First-principles data

1. V6Si7As5 in Cmm2, (001) surface, slab: large: RPBE adsorption energy of H by RPBE -0.21 eV, adsorption energy of S by RPBE -0.73 eV, adsorption energy of H less that of S by RPBE 0.52 eV
2. TaRhGe (tantalum rhodium germanide) in Pnma, #62, (210) facet: RPBE adsorption energy of H by RPBE -0.42 eV, adsorption energy of S by RPBE -1.47 eV, adsorption energy of H less that of S by RPBE 1.04 eV